Simulation summary

## AlGaTe₃ (Imm2), superlattice, 1/1 stacking
r2SCAN results
hole eff. mass (directional harmonic avg.): 0.370 mₑ
median ħω of optical transitions: 4.787 eV